DFT results

Q: What does LAK on r²SCAN geometries give for a Zn atom (neighbours O at 1.97, 2.03, 2.03, 2.12 and 2.31 Å; nearest metal Zn at 2.99 Å; 2.79 Å from the defect) at an O vacancy (charge +2; the missing O was bonded to 4 In; nearest metals In at 2.3 Å, In at 2.4 Å, In at 2.4 Å, Zn at 2.8 Å and In at 3.3 Å) in amorphous phase of In-Ga-Zn-O with 1:1:2 cation stoichiometry (remark: such values missed their lab check; a learned potential made the glass; includes a lasting rearrangement of the glass)?
A: The ⁶⁷Zn quadrupolar coupling constant C_Q is -15.7 MHz and the EFG tensor asymmetry is 0.72.

Task: estimate the LAK on r²SCAN geometries result for a Zn atom (bonded to 4 O; 2.80 Å from the defect) at an O vacancy holding one H (charge -1; as H on metal; the missing O was bonded to 2 In and 2 Zn; nearest metals Zn at 2.1 Å, In at 2.2 Å, In at 2.3 Å, Zn at 2.8 Å and Zn at 3.0 Å) in non-crystalline In-Zn oxide of metal composition In:Zn = 1:3 (remark: such values missed their lab check; a learned potential made the glass; it may ionize in a larger cell; metals trap two of the electrons, and in HSE06 such forms are almost never as stable as charge +1).
Answer: ⁶⁷Zn quadrupolar coupling constant C_Q -24.5 MHz